Formula  Case  Theory  Remark  Dissociation energy at 0 K [eV]
gas-phase dissociation HfCl4(thf) → HfCl4 + THF  thf: tetrahydrofuran  B2GP-PLYP-D3(BJ)//ωB97X-D3(BJ)  not checked against measurements  1.07
the gas-phase dissociation CFBrI2 → CFI2 + Br  -  ωB97M-V//ωB97X-D3(BJ)  not checked against measurements  2.43
dissociation of GaClBr into GaBr and Cl in the gas phase  -  PBE0-D3(BJ)//ωB97X-D3(BJ)  not checked against measurements  2.16
gas-phase dissociation HfCp2Me → HfCpMe + Cp  -  r2SCAN-D4//ωB97X-D3(BJ)  not checked against measurements  4.64
reaction ZrCl3(OAc)(g) → ZrCl3(g) + OAc(g)  -  ωB97M-V//ωB97X-D3(BJ)  not checked against measurements  5.36
dissociation of SiF2BrI into SiFBrI and F in the gas phase  -  r2SCAN-D4//ωB97X-D3(BJ)  not checked against measurements  6.36
gas-phase dissociation Ru(allyl)Br(CO) → Ru(allyl)Br + CO  -  ωB97M-V//ωB97X-D3(BJ)  not checked against measurements; far from the other functionals  1.78
dissociation of ReO2Cl into ReOCl and O in the gas phase  -  CCSD(T)//ωB97X-D3(BJ)  not checked against measurements; some of this molecule's thresholds have a large triples correction  6.84
gas-phase dissociation GaMe2(CH2Ph) → GaMe2 + CH2Ph  -  B2GP-PLYP-D3(BJ)//ωB97X-D3(BJ)  not checked against measurements; spin-contaminated  2.91
gas-phase dissociation Mo(NtBu)2Br → Mo(NtBu)Br + NtBu  -  PBE0-D3(BJ)//ωB97X-D3(BJ)  not checked against measurements  4.29
the gas-phase dissociation SiCl(NH2)3 → Si(NH2)3 + Cl  -  ωB97M-V//ωB97X-D3(BJ)  not checked against measurements  5.20
the gas-phase dissociation GeHFCl → GeHF + Cl  -  PBE0-D3(BJ)//ωB97X-D3(BJ)  not checked against measurements  2.68
the gas-phase dissociation W(O)H → WO + H  -  r2SCAN-D4//ωB97X-D3(BJ)  not checked against measurements; a ground state's spin is unsure  3.09
reaction SnF2(OH)2(g) → SnF2(OH)(g) + OH(g)  -  r2SCAN-D4//ωB97X-D3(BJ)  not checked against measurements  3.50
the gas-phase dissociation SiEtF3 → SiEtF2 + F  -  ωB97M-V//ωB97X-D3(BJ)  not checked against measurements  7.05
the gas-phase dissociation FeCl2(CO)3 → FeCl(CO)3 + Cl  -  B2GP-PLYP-D3(BJ)//ωB97X-D3(BJ)  not checked against measurements; a ground state's spin is unsure  2.13
gas-phase dissociation TaCl4(OEt) → TaCl4 + OEt  -  B2GP-PLYP-D3(BJ)//ωB97X-D3(BJ)  not checked against measurements; a structure keeps a stray imaginary mode  4.29
the gas-phase dissociation SnH3(SiH3) → SnH2(SiH3) + H  -  CCSD(T)//ωB97X-D3(BJ)  not checked against measurements  3.14
gas-phase dissociation GaCl3(OMe2) → GaCl3 + Me2O  -  ωB97M-V//ωB97X-D3(BJ)  not checked against measurements  1.06
the gas-phase dissociation SnF(OH)3 → SnF(OH)2 + OH  -  PBE0-D3(BJ)//ωB97X-D3(BJ)  not checked against measurements  3.54
the gas-phase dissociation HfCpBr2 → HfBr2 + Cp  -  B2GP-PLYP-D3(BJ)//ωB97X-D3(BJ)  not checked against measurements  4.84
gas-phase dissociation TeMeBr → TeMe + Br  -  PBE0-D3(BJ)//ωB97X-D3(BJ)  not checked against measurements  2.21
gas-phase dissociation Mo(O)Me → MoMe + O  -  ωB97M-V//ωB97X-D3(BJ)  not checked against measurements  5.98
gas-phase dissociation SiCl2(PMe3) → SiCl2 + PMe3  -  B2GP-PLYP-D3(BJ)//ωB97X-D3(BJ)  not checked against measurements  1.18
dissociation of ZnFI into ZnF and I in the gas phase  -  ωB97M-V//ωB97X-D3(BJ)  not checked against measurements  3.19
gas-phase dissociation SiEt(NMe2) → Si(NMe2) + C2H5  -  ωB97M-V//ωB97X-D3(BJ)  not checked against measurements  2.94
gas-phase dissociation AlHEt2 → AlEt2 + H  -  B2GP-PLYP-D3(BJ)//ωB97X-D3(BJ)  not checked against measurements  3.51
gas-phase dissociation C6H5Cl → C6H4Cl (SMILES Clc1[c]cccc1) + H  parent molecule: chlorobenzene  B2GP-PLYP-D3(BJ)//ωB97X-D3(BJ)  not checked against measurements  4.86
the gas-phase dissociation MgCl(OiPr) → Mg(OiPr) + Cl  -  CCSD(T)//ωB97X-D3(BJ)  not checked against measurements  4.79
reaction MoCl2(CO)3(g) → MoCl2(CO)2(g) + CO(g)  -  B2GP-PLYP-D3(BJ)//ωB97X-D3(BJ)  not checked against measurements; a ground state's spin is unsure  1.10
reaction SiH(OH)3(g) → SiH(OH)2(g) + OH(g)  -  ωB97M-V//ωB97X-D3(BJ)  not checked against measurements  5.82
the gas-phase dissociation SiH3(NiPr2) → SiH3 + NiPr2  -  ωB97M-V//ωB97X-D3(BJ)  not checked against measurements  3.79